Relaxed structures from a DFT study of a Si vacancy near the interface of SiO2 on the polar faces of 4H-SiC (model 4)

They can include metastable forms and reference structures, such as a clean host or a free molecule. Learned potentials proposed many of the starting structures, and made any amorphous part.

A periodic cell (C92H8O62Si117), relaxed in r2SCAN:
279
Lattice="11.0972 0 0 -0.4268 11.089 0 -0.2095 -0.4619 25.8273" pbc="T T T"
C 8.913 4.164 0.647
C 10.243 9.242 0.569
C 1.67 0.422 0.728
C 9.774 1.155 0.734
C 6.74 1.964 0.687
C 0.783 3.357 0.734
C 7.2 9.998 0.677
C 3.786 2.622 0.837
C 5.936 4.765 0.815
C 2.958 5.593 0.81
C -0.005 6.322 0.801
C 8.064 7.071 0.799
C 2.22 8.613 0.84
C 4.207 10.719 0.771
C 5.074 7.804 0.895
Si 6.349 0.197 1.253
Si 8.485 2.411 1.294
Si 9.79 7.551 1.325
Si 0.826 9.783 1.343
Si 8.944 10.488 1.26
Si 3.369 0.887 1.391
Si 0.387 1.63 1.379
Si 2.497 3.868 1.366
Si 10.622 4.606 1.359
Si 7.647 5.34 1.375
Si 4.659 6.059 1.387
Si 1.71 6.849 1.376
Si 6.79 8.279 1.399
Si 5.466 3.101 1.516
Si 3.869 9.068 1.62
C 6.412 0.182 3.179
C 8.521 2.388 3.202
C 9.78 7.545 3.233
C 0.809 9.752 3.243
C 8.935 10.482 3.187
C 3.362 0.905 3.275
C 0.41 1.602 3.282
C 5.497 3.094 3.349
C 2.502 3.87 3.261
C 10.635 4.588 3.253
C 7.643 5.32 3.266
C 4.667 6.068 3.288
C 1.696 6.868 3.297
C 6.793 8.288 3.283
C 3.851 9.129 3.486
Si 9.781 1.121 3.845
Si 7.221 10.017 3.843
Si 1.698 0.344 3.928
Si 6.834 1.879 3.863
Si 3.761 2.628 3.9
Si 0.809 3.34 3.885
Si 8.932 4.092 3.876
Si 5.939 4.832 3.914
Si 2.946 5.59 3.894
Si -0.03 6.323 3.873
Si 8.073 7.046 3.882
Si 5.097 7.796 3.945
Si 10.196 9.257 3.862
Si 2.104 8.597 3.979
Si 4.317 10.943 4.018
C 9.784 1.09 5.742
C 6.834 1.854 5.743
C 7.182 9.999 5.743
C 3.77 2.594 5.761
C 0.812 3.278 5.767
C 8.919 4.058 5.764
C 5.928 4.801 5.786
C 2.923 5.579 5.774
C -0.052 6.277 5.76
C 8.047 7.019 5.769
C 5.063 7.753 5.809
C 10.165 9.233 5.753
C 1.787 0.19 5.858
C 2.047 8.673 5.895
Si 5.086 1.288 6.178
Si 8.072 0.61 6.393
Si 2.104 2.022 6.411
Si 10.193 2.813 6.396
Si 7.212 3.564 6.404
Si 4.211 4.317 6.394
Si 1.226 5.029 6.387
Si 9.332 5.779 6.393
Si 6.342 6.518 6.424
Si 3.334 7.316 6.428
Si 0.338 8.008 6.417
Si 8.457 8.744 6.391
Si 5.504 9.443 6.441
Si -0.472 10.933 6.4
C 2.18 10.075 6.557
C 2.402 10.164 8.1
C 5.043 1.276 8.171
C 11.004 -0.139 8.281
C 8.04 0.588 8.286
C 2.057 2.075 8.28
C 10.169 2.802 8.299
C 7.187 3.538 8.297
C 4.205 4.278 8.266
C 1.207 5.024 8.268
C 9.306 5.758 8.283
C 6.319 6.501 8.301
C 3.34 7.243 8.299
C 0.321 7.976 8.296
C 8.448 8.73 8.281
C 5.476 9.451 8.308
Si 3.78 2.537 8.846
Si 4.151 10.674 8.839
Si 1.622 0.347 8.866
Si 9.731 1.078 8.934
Si 6.741 1.802 8.885
Si 0.779 3.309 8.912
Si 8.895 4.034 8.931
Si 5.901 4.766 8.91
Si 2.92 5.501 8.883
Si -0.082 6.241 8.895
Si 8.023 6.996 8.899
Si 5.039 7.731 8.933
Si 2.04 8.468 8.881
Si 10.152 9.231 8.906
Si 7.187 9.964 8.934
C 1.644 0.359 10.74
C 3.782 2.542 10.73
C 2.92 5.488 10.746
C 9.724 1.068 10.838
C 6.746 1.814 10.798
C 0.774 3.314 10.806
C 8.9 4.039 10.836
C 5.891 4.762 10.791
C -0.074 6.243 10.765
C 8.017 6.991 10.766
C 5.036 7.74 10.819
C 2.058 8.478 10.759
C 10.158 9.233 10.781
C 7.184 9.959 10.832
C 4.167 10.677 10.782
Si 1.647 6.725 11.349
Si 9.74 7.488 11.337
Si 6.314 0.095 11.446
Si 3.345 0.853 11.405
Si 0.348 1.58 11.399
Si 5.449 3.031 11.424
Si 2.511 3.756 11.394
Si 7.592 5.264 11.417
Si 4.606 6.001 11.396
Si 6.755 8.23 11.432
Si 0.787 9.732 11.355
Si 8.455 2.317 11.472
Si 10.607 4.554 11.493
Si 3.736 8.956 11.463
Si 8.888 10.426 11.517
C 1.683 6.674 13.192
C 9.735 7.486 13.154
C 0.829 9.778 13.198
C 3.382 1.004 13.329
C 0.333 1.586 13.258
C 5.295 2.987 13.345
C 2.621 3.641 13.298
C 7.553 5.252 13.3
C 4.585 6.006 13.265
C 6.763 8.222 13.323
C 6.321 0.097 13.355
C 8.441 2.333 13.4
C 3.719 8.957 13.446
C 10.635 4.58 13.499
C 8.898 10.394 13.545
C 3.76 2.549 13.766
Si 8.083 6.992 13.828
Si 1.651 0.397 13.86
Si 5.797 4.748 13.89
Si 2.917 5.435 13.869
Si -0.011 6.454 13.938
Si 5.071 7.686 13.927
Si 1.888 8.405 13.926
Si 10.333 9.083 13.944
Si 9.761 1.088 13.997
Si 6.708 1.835 13.992
Si 0.848 3.259 13.952
Si 8.846 4.086 14.02
Si 4.166 10.736 13.96
Si 7.111 9.92 14.056
H 3.743 2.559 14.86
C 0.371 7.992 15.155
O 8.412 6.95 15.442
O 1.482 0.425 15.509
O 5.626 4.866 15.52
O 2.786 5.399 15.502
O 5.345 7.474 15.544
O 10.041 1.202 15.63
O 6.893 1.893 15.624
O 0.881 3 15.597
O 8.587 4.319 15.648
O 4.217 10.669 15.606
O 6.726 9.853 15.683
Si 0.458 1.523 16.17
H 0.377 8.047 16.237
Si 8.429 5.713 16.496
Si 5.578 6.174 16.502
Si 5.412 10.205 16.61
Si 2.864 5.464 17.113
Si 6.701 1.836 17.225
O 7.011 5.985 17.294
O 9.748 5.711 17.419
O 1.409 6.064 17.531
O 4.27 6.24 17.465
O 6.215 0.349 17.577
O 5.511 2.865 17.575
O 4.828 9.183 17.748
O 0.564 1.451 17.758
O 3.168 4.081 17.902
O 8.006 2.015 18.186
Si -0.053 6.184 18.244
O -0.374 7.744 18.572
Si 4.455 3.424 18.655
O 10.5 10.37 19.121
Si 0.236 0.863 19.223
Si 4.584 9.59 19.314
O 3.958 -0.284 19.518
O 3.757 2.265 19.49
O 0.022 5.229 19.573
Si -0.016 8.94 19.602
O 5.374 4.317 19.675
O 1.589 8.987 19.715
O 10.101 1.755 19.804
Si 8.481 1.964 19.753
O 5.993 9.914 19.98
O 1.587 0.923 20.122
Si 3.208 0.96 20.215
O 2.232 6.451 20.232
O 4.028 8.328 20.174
O 7.912 3.38 20.354
Si 2.523 8.007 20.603
O 7.901 0.767 20.695
Si 6.438 3.897 20.841
Si 1.065 5.448 20.774
O 8.303 9.33 20.967
O -0.495 8.491 21.085
Si 7.062 10.341 21.074
O 1.792 4.152 21.43
O 5.809 2.606 21.583
O 8.576 6.782 21.711
O 3.639 1.103 21.784
Si 9.181 8.28 21.808
O 6.565 5.147 21.859
O 0.385 6.184 22.05
O 2.143 8.222 22.181
Si 4.582 2.183 22.523
O 6.529 10.075 22.589
Si 7.499 6.125 22.737
O 3.809 3.543 22.945
Si 2.457 4.389 22.912
Si 1.397 7.039 23.021
O 2.626 5.974 23.29
O 6.64 7.391 23.368
O 9.224 8.563 23.417
Si 6.253 8.957 23.738
O 5.224 1.58 23.893
O 8.262 5.209 23.882
O 4.651 9.044 23.989
O 1.021 1.46 24.128
O 7.674 2.596 24.05
O 10.152 3.287 24.102
O 1.511 3.951 24.122
O -0.003 10.092 24.089
O 2.99 -0.334 24.169
O 0.377 7.501 24.19
Si 10.407 8.704 24.53
Si 8.681 3.772 24.58
Si 1.494 0.029 24.7
Si 0.498 2.872 24.715
Si 6.29 2.325 24.863
Si 3.487 9.649 24.922
O 7.069 9.47 25.047
O 5.753 3.884 25.221
O 2.486 8.357 25.279
H 9.598 0.701 25.462
H 2.76 5.174 25.546
H -0.181 5.848 25.533
H 7.816 6.615 25.535
H 3.636 2.167 25.57
H 4.761 7.382 25.634

A periodic cell (C92H8O62Si117, net moment 4 μB), relaxed in r2SCAN:
279
Lattice="11.0972 0 0 -0.4268 11.089 0 -0.2095 -0.4619 25.8273" pbc="T T T"
C 8.884 4.121 0.641
C 10.212 9.212 0.55
C 1.644 0.392 0.703
C 9.734 1.121 0.709
C 6.713 1.918 0.682
C 0.762 3.33 0.703
C 7.178 9.96 0.677
C 4.182 10.664 0.735
C 3.77 2.573 0.826
C 5.922 4.715 0.812
C 2.95 5.529 0.771
C -0.047 6.277 0.753
C 8.046 7.031 0.791
C 5.072 7.734 0.824
C 2.183 8.558 0.756
Si 6.32 0.152 1.244
Si 0.347 1.609 1.331
Si 8.451 2.372 1.295
Si 10.593 4.568 1.337
Si 1.68 6.781 1.29
Si 9.77 7.519 1.308
Si 0.804 9.745 1.302
Si 8.921 10.458 1.255
Si 3.349 0.839 1.369
Si 2.479 3.814 1.353
Si 7.628 5.303 1.373
Si 4.645 6.005 1.364
Si 6.771 8.237 1.383
Si 5.446 3.054 1.516
Si 3.843 8.969 1.507
C 6.362 0.13 3.178
C 0.357 1.605 3.216
C 8.472 2.351 3.209
C 10.603 4.558 3.233
C 1.662 6.778 3.202
C 9.766 7.525 3.218
C 0.797 9.723 3.206
C 8.917 10.461 3.181
C 3.357 0.844 3.26
C 2.492 3.809 3.254
C 7.626 5.294 3.264
C 4.657 6.017 3.266
C 6.777 8.256 3.268
C 3.812 8.985 3.343
C 5.477 3.058 3.35
Si 1.644 0.36 3.845
Si 9.751 1.105 3.839
Si -0.051 6.29 3.846
Si 10.188 9.239 3.85
Si 7.206 9.986 3.847
Si 6.782 1.832 3.885
Si 3.76 2.569 3.912
Si 0.783 3.325 3.867
Si 8.906 4.061 3.873
Si 5.927 4.797 3.913
Si 2.933 5.539 3.864
Si 8.064 7.024 3.876
Si 5.086 7.743 3.917
Si 2.078 8.498 3.863
Si 4.232 10.724 3.877
C 1.489 0.514 5.678
C 9.737 1.109 5.742
C -0.068 6.275 5.742
C 2.022 8.29 5.692
C 10.184 9.241 5.746
C 4.438 10.782 5.705
C 6.789 1.849 5.776
C 3.778 2.576 5.787
C 0.782 3.335 5.755
C 8.907 4.056 5.763
C 5.929 4.799 5.789
C 2.937 5.527 5.754
C 8.057 7.018 5.766
C 5.08 7.75 5.791
C 7.219 9.98 5.75
Si 8.049 0.61 6.408
Si 5.071 1.366 6.427
Si 2.073 2.108 6.405
Si 10.182 2.824 6.399
Si 7.211 3.568 6.415
Si 4.216 4.302 6.397
Si 1.22 5.055 6.379
Si 9.331 5.779 6.39
Si 6.352 6.521 6.415
Si 3.374 7.256 6.404
Si 0.348 8.008 6.398
Si 8.484 8.745 6.39
Si 5.513 9.471 6.42
Si 10.59 10.96 6.394
C -0.064 -0.116 8.284
C 8.053 0.611 8.309
C 5.078 1.352 8.316
C 2.074 2.11 8.287
C 10.185 2.822 8.306
C 7.211 3.565 8.314
C 4.219 4.3 8.278
C 1.223 5.049 8.267
C 9.33 5.78 8.284
C 6.34 6.522 8.301
C 3.366 7.258 8.287
C 0.36 8.008 8.288
C 8.478 8.747 8.287
C 5.508 9.483 8.316
C 2.515 10.23 8.507
Si 1.644 0.394 8.896
Si 9.752 1.098 8.946
Si 3.788 2.582 8.91
Si 0.792 3.338 8.924
Si 8.918 4.061 8.943
Si 5.919 4.792 8.921
Si 2.936 5.525 8.89
Si -0.057 6.27 8.895
Si 8.046 7.016 8.902
Si 5.064 7.761 8.932
Si 2.081 8.481 8.897
Si 10.182 9.253 8.908
Si 7.214 9.979 8.947
Si 6.783 1.845 8.951
Si 4.238 10.716 8.952
C 1.658 0.4 10.781
C 6.783 1.846 10.85
C 3.793 2.576 10.78
C 0.792 3.344 10.823
C 8.923 4.066 10.85
C 5.912 4.786 10.804
C 2.94 5.513 10.758
C -0.051 6.27 10.77
C 8.039 7.015 10.772
C 5.06 7.764 10.826
C 2.083 8.489 10.79
C 10.188 9.258 10.787
C 9.748 1.095 10.856
C 7.214 9.982 10.852
C 4.227 10.708 10.87
Si 9.763 7.514 11.344
Si 3.369 0.88 11.446
Si 0.365 1.613 11.429
Si 2.525 3.787 11.426
Si 7.613 5.289 11.428
Si 4.627 6.027 11.408
Si 1.667 6.745 11.37
Si 6.778 8.254 11.444
Si 0.814 9.757 11.371
Si 6.362 0.123 11.501
Si 8.486 2.348 11.502
Si 5.472 3.06 11.456
Si 10.627 4.585 11.506
Si 3.764 8.977 11.494
Si 8.918 10.449 11.529
C 1.703 6.696 13.213
C 9.757 7.512 13.162
C 0.854 9.804 13.216
C 0.353 1.616 13.286
C 2.637 3.67 13.329
C 7.574 5.277 13.311
C 4.607 6.03 13.279
C 6.784 8.246 13.337
C 6.357 0.124 13.399
C 3.405 1.032 13.366
C 8.469 2.36 13.427
C 5.318 3.014 13.375
C 10.655 4.609 13.516
C 3.743 8.978 13.473
C 8.925 10.418 13.563
C 3.781 2.578 13.798
Si 8.104 7.016 13.837
Si 1.672 0.423 13.884
Si 5.819 4.775 13.909
Si 2.939 5.462 13.888
Si 5.094 7.708 13.946
Si 1.909 8.428 13.946
Si 9.783 1.112 14.021
Si 6.736 1.863 14.023
Si 0.866 3.289 13.979
Si 8.868 4.113 14.036
Si 0.008 6.48 13.954
Si 10.356 9.107 13.957
Si 4.194 10.759 13.988
Si 7.142 9.939 14.082
H 3.764 2.593 14.891
C 0.388 8.016 15.17
O 1.499 0.45 15.533
O 5.651 4.892 15.54
O 2.816 5.434 15.52
O 8.429 6.977 15.451
O 0.892 3.027 15.625
O 5.366 7.497 15.563
O 4.247 10.682 15.632
O 10.057 1.22 15.655
O 6.923 1.922 15.653
O 8.602 4.345 15.661
O 6.76 9.857 15.708
Si 0.474 1.545 16.192
H 0.39 8.073 16.251
Si 8.449 5.741 16.505
Si 5.602 6.199 16.523
Si 5.444 10.211 16.63
Si 2.887 5.495 17.13
Si 6.713 1.849 17.249
O 7.036 6.013 17.312
O 9.775 5.738 17.414
O 1.434 6.105 17.539
O 4.297 6.261 17.489
O 6.251 0.353 17.595
O 5.499 2.855 17.584
O 0.577 1.466 17.779
O 4.855 9.188 17.766
O 3.175 4.106 17.911
O 8.007 2.043 18.219
Si -0.032 6.213 18.243
O -0.363 7.77 18.575
Si 4.452 3.431 18.663
O 10.486 10.389 19.144
Si 0.235 0.88 19.241
Si 4.572 9.616 19.319
O 3.93 -0.265 19.468
O 3.737 2.287 19.505
O 0.039 5.244 19.56
Si -0.025 8.959 19.618
O 5.383 4.315 19.678
O 10.112 1.788 19.819
Si 8.493 1.98 19.781
O 1.578 9.013 19.751
O 5.955 9.986 20.01
O 1.579 0.933 20.144
Si 3.198 0.966 20.207
O 2.243 6.473 20.232
O 4.021 8.363 20.194
O 7.917 3.386 20.393
Si 2.519 8.026 20.623
O 7.945 0.765 20.721
Si 1.081 5.457 20.762
Si 6.431 3.89 20.855
O 8.258 9.281 20.935
O 10.579 8.489 21.09
Si 7.065 10.347 21.082
O 1.813 4.157 21.4
O 5.801 2.591 21.582
O 8.57 6.75 21.716
O 3.644 1.076 21.773
Si 9.153 8.259 21.795
O 6.534 5.139 21.875
O 0.392 6.176 22.04
O 2.136 8.218 22.203
Si 4.574 2.161 22.519
O 6.557 10.079 22.603
Si 7.486 6.107 22.743
O 3.796 3.518 22.945
Si 2.451 4.376 22.896
Si 1.389 7.027 23.032
O 2.618 5.957 23.297
O 6.632 7.38 23.366
O 9.185 8.559 23.402
Si 6.25 8.948 23.729
O 5.206 1.545 23.886
O 8.237 5.181 23.886
O 4.643 9.037 23.944
O 7.655 2.555 24.042
O 2.968 -0.343 24.138
O 0.991 1.434 24.103
O 10.123 3.263 24.087
O 1.48 3.928 24.08
O -0.022 10.061 24.069
O 0.331 7.469 24.177
Si 10.372 8.681 24.512
Si 8.653 3.737 24.574
Si 1.471 0.006 24.674
Si 0.474 2.851 24.685
Si 6.274 2.282 24.859
Si 3.468 9.628 24.87
O 7.048 9.454 25.05
O 5.745 3.842 25.219
O 2.457 8.329 25.194
H 9.524 0.667 25.436
H 2.786 5.07 25.509
H -0.269 5.799 25.486
H 7.797 6.569 25.527
H 3.628 2.122 25.56
H 4.806 7.276 25.558

A periodic cell (C92H8O62Si117, charge +2), relaxed in r2SCAN:
279
Lattice="11.0972 0 0 -0.4268 11.089 0 -0.2095 -0.4619 25.8273" pbc="T T T"
C 10.205 9.226 0.569
C 1.625 0.408 0.729
C 9.717 1.135 0.725
C 6.692 1.922 0.705
C 0.745 3.347 0.722
C 8.871 4.133 0.653
C 7.157 9.976 0.69
C 5.907 4.723 0.814
C 2.927 5.555 0.801
C -0.046 6.299 0.786
C 8.038 7.043 0.793
C 5.059 7.746 0.83
C 2.17 8.582 0.792
C 4.159 10.68 0.77
C 3.748 2.58 0.859
Si 6.291 0.161 1.274
Si 0.328 1.629 1.328
Si 8.428 2.387 1.296
Si 10.577 4.589 1.342
Si 1.672 6.817 1.334
Si 9.758 7.534 1.311
Si 0.788 9.766 1.317
Si 8.902 10.468 1.251
Si 3.324 0.845 1.391
Si 2.461 3.835 1.355
Si 7.615 5.315 1.369
Si 4.634 6.015 1.358
Si 6.761 8.247 1.374
Si 5.432 3.066 1.52
Si 3.836 8.981 1.517
C 6.305 0.127 3.246
C 0.326 1.634 3.24
C 8.441 2.363 3.219
C 10.589 4.588 3.245
C 9.759 7.542 3.226
C 8.894 10.476 3.188
C 3.319 0.849 3.33
C 2.476 3.833 3.265
C 7.613 5.306 3.266
C 4.651 6.023 3.268
C 1.665 6.841 3.274
C 6.773 8.264 3.267
C 0.788 9.753 3.266
C 5.459 3.065 3.359
C 3.816 8.984 3.355
Si 1.582 0.408 3.814
Si 9.711 1.123 3.827
Si 10.165 9.251 3.845
Si 7.184 9.989 3.848
Si 6.751 1.835 3.896
Si 3.746 2.592 3.909
Si 0.764 3.363 3.857
Si 8.889 4.078 3.872
Si 5.919 4.803 3.908
Si 2.931 5.564 3.866
Si -0.055 6.322 3.859
Si 8.059 7.033 3.87
Si 5.094 7.738 3.909
Si 2.108 8.557 3.93
Si 4.179 10.695 3.943
C 9.729 1.13 5.728
C 0.761 3.344 5.743
C 10.217 9.276 5.737
C 6.733 1.805 5.787
C 3.747 2.545 5.78
C 8.895 4.069 5.762
C 5.922 4.787 5.785
C 2.931 5.558 5.756
C -0.024 6.335 5.754
C 8.072 7.029 5.762
C 5.098 7.737 5.788
C 7.19 9.988 5.751
C 2.185 8.709 5.875
C 4.032 10.608 5.889
Si 10.983 -0.083 6.358
Si 8.036 0.606 6.416
Si 2.035 2.169 6.391
Si 10.16 2.846 6.399
Si 7.191 3.55 6.419
Si 4.214 4.306 6.404
Si 1.226 5.074 6.388
Si 9.349 5.801 6.395
Si 6.373 6.505 6.417
Si 3.417 7.25 6.428
Si 0.412 8.068 6.428
Si 8.484 8.753 6.397
Si 5.525 9.433 6.443
Si 5.019 1.304 6.457
C 2.848 9.911 6.557
C 2.608 10.136 8.046
C -0.02 -0.125 8.229
C 2.086 2.073 8.243
C 8.075 0.598 8.302
C 5.091 1.333 8.322
C 10.193 2.816 8.293
C 7.22 3.551 8.308
C 4.231 4.281 8.27
C 1.238 5.03 8.261
C 9.345 5.773 8.279
C 6.357 6.508 8.295
C 3.39 7.231 8.287
C 0.381 7.995 8.293
C 8.499 8.74 8.277
C 5.538 9.461 8.315
Si 1.698 0.342 8.815
Si 9.773 1.097 8.937
Si 3.81 2.567 8.905
Si 0.794 3.321 8.918
Si 8.927 4.054 8.944
Si 5.934 4.778 8.924
Si 2.951 5.5 8.898
Si -0.046 6.252 8.899
Si 8.062 7.004 8.905
Si 5.089 7.739 8.947
Si 2.102 8.456 8.879
Si 10.201 9.236 8.898
Si 4.262 10.694 8.926
Si 6.804 1.835 8.956
Si 7.241 9.967 8.955
C 1.711 0.35 10.69
C 2.959 5.496 10.75
C 2.113 8.49 10.744
C 9.775 1.073 10.829
C 6.801 1.829 10.838
C 3.806 2.559 10.761
C 0.816 3.32 10.799
C 8.942 4.051 10.838
C 5.928 4.771 10.796
C -0.031 6.254 10.759
C 8.057 7 10.763
C 5.08 7.746 10.823
C 10.207 9.248 10.763
C 7.233 9.966 10.842
C 4.227 10.681 10.82
Si 9.781 7.498 11.335
Si 0.837 9.736 11.347
Si 3.392 0.859 11.423
Si 0.4 1.581 11.387
Si 2.543 3.772 11.421
Si 7.631 5.273 11.428
Si 4.646 6.009 11.411
Si 1.688 6.734 11.353
Si 6.799 8.237 11.447
Si 6.375 0.104 11.483
Si 8.508 2.332 11.496
Si 5.49 3.045 11.451
Si 10.647 4.566 11.504
Si 3.786 8.958 11.488
Si 8.937 10.432 11.527
C 9.775 7.498 13.147
C 0.383 1.589 13.243
C 1.725 6.688 13.188
C 0.875 9.789 13.184
C 3.423 1.011 13.337
C 2.657 3.654 13.313
C 7.593 5.259 13.303
C 4.624 6.014 13.272
C 6.804 8.229 13.328
C 6.368 0.106 13.374
C 8.49 2.341 13.409
C 5.334 2.997 13.359
C 10.678 4.59 13.497
C 3.761 8.962 13.452
C 8.943 10.401 13.54
C 3.799 2.558 13.776
Si 8.124 6.999 13.835
Si 1.693 0.403 13.867
Si 5.836 4.758 13.908
Si 2.955 5.449 13.886
Si 0.03 6.468 13.94
Si 5.113 7.691 13.944
Si 1.929 8.415 13.929
Si 10.377 9.093 13.941
Si 9.807 1.093 13.998
Si 6.753 1.846 14.015
Si 0.888 3.265 13.961
Si 8.888 4.096 14.031
Si 4.21 10.742 13.978
Si 7.154 9.924 14.074
H 3.779 2.565 14.869
C 0.413 8.008 15.149
O 8.458 6.96 15.44
O 1.515 0.425 15.508
O 5.661 4.876 15.531
O 2.814 5.428 15.51
O 10.082 1.2 15.623
O 6.935 1.912 15.638
O 0.913 2.994 15.597
O 8.624 4.331 15.648
O 5.386 7.48 15.553
O 4.26 10.665 15.615
O 6.767 9.848 15.691
Si 0.493 1.519 16.183
H 0.416 8.065 16.231
Si 8.47 5.725 16.503
Si 5.616 6.182 16.521
Si 5.453 10.201 16.628
Si 2.892 5.487 17.128
Si 6.717 1.847 17.243
O 7.053 5.997 17.298
O 9.798 5.724 17.404
O 1.445 6.105 17.537
O 4.306 6.25 17.475
O 6.264 0.347 17.579
O 5.495 2.846 17.564
O 0.584 1.438 17.766
O 4.86 9.182 17.761
O 3.179 4.096 17.9
O 8.005 2.051 18.214
Si -0.021 6.206 18.249
O -0.36 7.759 18.582
Si 4.456 3.421 18.655
O 10.483 10.38 19.15
Si 0.234 0.871 19.238
Si 4.571 9.609 19.317
O 3.927 -0.272 19.46
O 3.745 2.281 19.505
O 0.047 5.232 19.561
Si -0.028 8.951 19.626
O 5.389 4.306 19.668
O 10.113 1.786 19.805
Si 8.493 1.985 19.778
O 1.574 9.006 19.764
O 5.952 9.988 20.008
O 1.578 0.932 20.139
Si 3.198 0.959 20.201
O 4.021 8.358 20.196
O 2.244 6.464 20.252
O 7.918 3.39 20.398
Si 2.52 8.021 20.63
O 7.94 0.773 20.721
Si 1.078 5.448 20.77
Si 6.431 3.893 20.853
O 8.251 9.292 20.957
O 10.571 8.484 21.101
Si 7.055 10.358 21.083
O 1.804 4.15 21.425
O 5.804 2.601 21.599
O 8.556 6.758 21.735
O 3.644 1.07 21.771
Si 9.144 8.264 21.803
O 6.52 5.146 21.877
O 0.382 6.168 22.049
O 2.135 8.215 22.215
Si 4.569 2.159 22.515
O 6.534 10.091 22.607
Si 7.46 6.118 22.746
Si 2.453 4.375 22.91
O 3.791 3.509 22.966
Si 1.381 7.021 23.028
O 2.609 5.956 23.32
O 6.618 7.394 23.393
O 9.18 8.561 23.419
Si 6.237 8.966 23.733
O 5.194 1.538 23.894
O 8.201 5.19 23.905
O 4.63 9.051 23.982
O 0.953 1.44 24.13
O 7.652 2.547 24.073
O 10.114 3.298 24.103
O 1.495 3.928 24.116
O -0.023 10.062 24.093
O 2.961 -0.312 24.17
O 0.337 7.468 24.194
Si 10.373 8.676 24.51
Si 8.635 3.752 24.575
Si 1.456 0.019 24.683
Si 0.46 2.871 24.691
Si 6.257 2.275 24.86
Si 3.453 9.649 24.888
O 7.021 9.499 25.065
O 5.721 3.833 25.231
O 2.435 8.36 25.236
H 9.512 0.686 25.451
H 2.729 5.12 25.536
H -0.233 5.829 25.518
H 7.795 6.578 25.528
H 3.606 2.101 25.591
H 4.789 7.294 25.564
